| Crystal | Space group | System | Method | Result |
|---|---|---|---|---|
| AgTlSnF6 | P312, No. 149 | - | DFT-PBEsol | computed widest gap in the density of states around E_F 2.441 eV; computed energy separation between the highest filled and lowest empty states 2.441 eV |
| CoCuAl2 | Fm-3m | (110) surface, 6.1 Å film | DFT-PBEsol | WF 4.73 eV |
| Ir2CuZn | P4mm | - | DFT-PBEsol | elastic Debye temperature θ_D 351.1 K |
| Ni2Cu3Al3 | P-62m | neutral Cu vacancy, 24-atom cell | DFT-r2SCAN | mean outward NN displacement Δr around the defect -0.007 Å; maximum atomic displacement in the host lattice 0.079 Å |